crystal & space group & case & method & remark & isotropic ²⁹Si hyperfine coupling a [MHz] & axial ²⁹Si hyperfine coupling b (A∥ = a + 2b) [MHz] \\
\hline
diamond cubic Si & Fd-3m & S on Si's site next to a vacancy of Si, charge -1, spin 1/2, about Cs symmetry, nucleus: Si with 4 Si at 2.36 to 2.40 Å, 4.14 Å from the atom with the most spin, mean of 2 alike & r2SCAN on HSE06 geometries & sensitive to the k-mesh; rough, as it's sensitive to the k-mesh; the isotropic part lacks core polarization & -31.9 & -3.82 \\